Simulation summary

Task: estimate the r2SCAN result for InZn$_{2}$NaSe$_{4}$ (I$\bar{4}$2m, No. 121).
Answer: enthalpy of formation -0.88 eV atom⁻¹

Task: estimate the r2SCAN+U+rVV10 result for inverse spinel MnCo$_{2}$O$_{4}$ (Imma, No. 74).
Answer: enthalpy of formation -1.53 eV atom⁻¹

Q: What does r2SCAN give for Co2PdInSe4 (P-42m)?
A: The enthalpy of formation is -0.34 eV atom⁻¹.

Task: estimate the r2SCAN+rVV10 result for Ba$_{2}$SbCl (R$\bar{3}$m, No. 166).
Answer: enthalpy of formation -1.93 eV atom⁻¹